{"formula": "PbMg7Hg4Zn4S16(114) slab", "sg": "I-4, No. 82", "xc": "r2SCAN", "specific surface energy [J m-2]": 0.4}
{"formula": "IrIn3", "sg": "P42/mnm", "case": "(112) surface", "xc": "RPBE", "specific surface energy [J m-2]": 0.6}
{"formula": "Ti2Sn(30-32) slab", "sg": "P-62m, No. 189", "xc": "r2SCAN", "specific surface energy [J m-2]": 1.4}
{"formula": "V5Si4(100) slab", "sg": "P4_12_12, No. 92", "xc": "PBEsol", "specific surface energy [J m-2]": 2.3}